We ran HSE06 on As$_{O}$ in bixbyite indium oxide (charge +2, spin 1/2, about C1 symmetry, nucleus: In with 4 O at 2.06 to 2.17 Å and 1 As at 2.43 Å, 2.43 Å from the atom with the most spin) (remark: this charge is never the stable one; the isotropic part lacks core polarization) and found that its ¹¹⁵In HFC tensor principal value closest to zero is -102 MHz, its intermediate-magnitude principal value of the ¹¹⁵In hyperfine tensor is -110 MHz and its largest-magnitude principal component of the indium-115 hyperfine interaction is -117 MHz.